Simulation summary

formula & system & method & remark & result \\
\hline
gaseous AlF & 10 Pa in 100 Pa of N2 & unimolecular rate theory on r2SCAN-D4//PBE0-D3(BJ) & the same calculation in ωB97M-V missed its lab check on main-group rates & log10 of an upper bound on the total one-step unimolecular decomposition rate in s⁻¹ (100 °C) -85.1; log10 of an upper bound on the total one-step unimolecular decomposition rate in s⁻¹ (200 °C) -65.7; log10 of an upper bound on the total one-step unimolecular decomposition rate in s⁻¹ (300 °C) -53.0; log10 of an upper bound on the total one-step unimolecular decomposition rate in s⁻¹ (400 °C) -44.2 \\
gaseous MoOBr2 & N₂ bath gas at 100 Pa, reactant at 10 Pa & unimolecular rate theory on ωB97M(2)//PBE0-D3(BJ) & the same calculation in ωB97M-V missed its lab check on main-group rates & log10 of an upper bound on the total one-step unimolecular decomposition rate in s⁻¹ (100 °C) -37.9; log10 of an upper bound on the total one-step unimolecular decomposition rate in s⁻¹ (200 °C) -27.3; log10 of an upper bound on the total one-step unimolecular decomposition rate in s⁻¹ (300 °C) -20.4; log10 of an upper bound on the total one-step unimolecular decomposition rate in s⁻¹ (400 °C) -15.7 \\
gaseous Ir(acac)(CO)2 & 10 Pa in 100 Pa of N2, acac: acetylacetonate & unimolecular rate theory on r2SCAN-D4//PBE0-D3(BJ) & the same calculation in ωB97M-V missed its lab check on main-group rates & log10 of an upper bound on the total one-step unimolecular decomposition rate in s⁻¹ (100 °C) -25.0; log10 of an upper bound on the total one-step unimolecular decomposition rate in s⁻¹ (200 °C) -15.8; log10 of an upper bound on the total one-step unimolecular decomposition rate in s⁻¹ (300 °C) -9.9; log10 of an upper bound on the total one-step unimolecular decomposition rate in s⁻¹ (400 °C) -5.7; temperature at which an upper bound on the total one-step unimolecular decomposition rate reaches 0.01 s⁻¹ 520 °C \\
gaseous MoF3 & N₂ bath gas at 100 Pa, reactant at 10 Pa & unimolecular rate theory on r2SCAN-D4//PBE0-D3(BJ) & the same calculation in ωB97M-V missed its lab check on main-group rates & log10 of an upper bound on the total one-step unimolecular decomposition rate in s⁻¹ (100 °C) -59.5; log10 of an upper bound on the total one-step unimolecular decomposition rate in s⁻¹ (200 °C) -44.2; log10 of an upper bound on the total one-step unimolecular decomposition rate in s⁻¹ (300 °C) -34.2; log10 of an upper bound on the total one-step unimolecular decomposition rate in s⁻¹ (400 °C) -27.3 \\
gaseous WF5 & N₂ bath gas at 100 Pa, reactant at 10 Pa & unimolecular rate theory on PBE0-D3(BJ) & the same calculation in ωB97M-V missed its lab check on main-group rates & log10 of an upper bound on the total one-step unimolecular decomposition rate in s⁻¹ (100 °C) -47.3; log10 of an upper bound on the total one-step unimolecular decomposition rate in s⁻¹ (200 °C) -33.9; log10 of an upper bound on the total one-step unimolecular decomposition rate in s⁻¹ (300 °C) -25.1; log10 of an upper bound on the total one-step unimolecular decomposition rate in s⁻¹ (400 °C) -19.0 \\
gaseous CH3CH(CH3)NHCCH & N₂ bath gas at 100 Pa, reactant at 10 Pa & unimolecular rate theory on ωB97M-V//PBE0-D3(BJ) & this method missed its lab check on main-group rates; faster routes may be missing & log10 of an upper bound on the total one-step unimolecular decomposition rate in s⁻¹ (100 °C) -19.8; log10 of an upper bound on the total one-step unimolecular decomposition rate in s⁻¹ (200 °C) -11.4; log10 of an upper bound on the total one-step unimolecular decomposition rate in s⁻¹ (300 °C) -6.0; log10 of an upper bound on the total one-step unimolecular decomposition rate in s⁻¹ (400 °C) -2.1; temperature at which an upper bound on the total one-step unimolecular decomposition rate reaches 0.01 s⁻¹ 405 °C \\
gaseous SiBr4 & N₂ bath gas at 100 Pa, reactant at 10 Pa & unimolecular rate theory on CCSD(T)//PBE0-D3(BJ) & the same calculation in ωB97M-V missed its lab check on main-group rates & log10 of an upper bound on the total one-step unimolecular decomposition rate in s⁻¹ (100 °C) -34.0; log10 of an upper bound on the total one-step unimolecular decomposition rate in s⁻¹ (200 °C) -23.6; log10 of an upper bound on the total one-step unimolecular decomposition rate in s⁻¹ (300 °C) -17.0; log10 of an upper bound on the total one-step unimolecular decomposition rate in s⁻¹ (400 °C) -12.4 \\
gaseous Al(CH3)Br2 & N₂ bath gas at 100 Pa, reactant at 10 Pa & unimolecular rate theory on ωB97M(2)//PBE0-D3(BJ) & the same calculation in ωB97M-V missed its lab check on main-group rates & log10 of an upper bound on the total one-step unimolecular decomposition rate in s⁻¹ (100 °C) -30.5; log10 of an upper bound on the total one-step unimolecular decomposition rate in s⁻¹ (200 °C) -20.3; log10 of an upper bound on the total one-step unimolecular decomposition rate in s⁻¹ (300 °C) -13.9; log10 of an upper bound on the total one-step unimolecular decomposition rate in s⁻¹ (400 °C) -9.6; temperature at which an upper bound on the total one-step unimolecular decomposition rate reaches 0.01 s⁻¹ 725 °C \\
gaseous CHCCHCCCHCHO & N₂ bath gas at 100 Pa, reactant at 10 Pa & unimolecular rate theory on ωB97M-V//PBE0-D3(BJ) & this method missed its lab check on main-group rates; faster routes may be missing & log10 of an upper bound on the total one-step unimolecular decomposition rate in s⁻¹ (100 °C) -24.9; log10 of an upper bound on the total one-step unimolecular decomposition rate in s⁻¹ (200 °C) -15.9; log10 of an upper bound on the total one-step unimolecular decomposition rate in s⁻¹ (300 °C) -10.0; log10 of an upper bound on the total one-step unimolecular decomposition rate in s⁻¹ (400 °C) -5.6; temperature at which an upper bound on the total one-step unimolecular decomposition rate reaches 0.01 s⁻¹ 515 °C \\
gaseous Ru(hfac)2(CO)2 & 10 Pa in 100 Pa of N2, hfac: hexafluoroacetylacetonate & unimolecular rate theory on ωB97M-V//PBE0-D3(BJ) & this method missed its lab check on main-group rates & log10 of an upper bound on the total one-step unimolecular decomposition rate in s⁻¹ (100 °C) -5.0; log10 of an upper bound on the total one-step unimolecular decomposition rate in s⁻¹ (200 °C) -0.1; log10 of an upper bound on the total one-step unimolecular decomposition rate in s⁻¹ (300 °C) 3.0; log10 of an upper bound on the total one-step unimolecular decomposition rate in s⁻¹ (400 °C) 5.2; temperature at which an upper bound on the total one-step unimolecular decomposition rate reaches 0.01 s⁻¹ 155 °C \\
gaseous WOBr3 & N₂ bath gas at 100 Pa, reactant at 10 Pa & unimolecular rate theory on r2SCAN-D4//PBE0-D3(BJ) & the same calculation in ωB97M-V missed its lab check on main-group rates; a ground state's spin is unsure & log10 of an upper bound on the total one-step unimolecular decomposition rate in s⁻¹ (100 °C) -28.1; log10 of an upper bound on the total one-step unimolecular decomposition rate in s⁻¹ (200 °C) -18.9; log10 of an upper bound on the total one-step unimolecular decomposition rate in s⁻¹ (300 °C) -13.1; log10 of an upper bound on the total one-step unimolecular decomposition rate in s⁻¹ (400 °C) -9.2; temperature at which an upper bound on the total one-step unimolecular decomposition rate reaches 0.01 s⁻¹ 745 °C \\
gaseous HfF4 & N₂ bath gas at 100 Pa, reactant at 10 Pa & unimolecular rate theory on ωB97M-V//PBE0-D3(BJ) & this method missed its lab check on main-group rates; faster routes may be missing & log10 of an upper bound on the total one-step unimolecular decomposition rate in s⁻¹ (100 °C) -76.8; log10 of an upper bound on the total one-step unimolecular decomposition rate in s⁻¹ (200 °C) -55.9; log10 of an upper bound on the total one-step unimolecular decomposition rate in s⁻¹ (300 °C) -43.1; log10 of an upper bound on the total one-step unimolecular decomposition rate in s⁻¹ (400 °C) -34.3 \\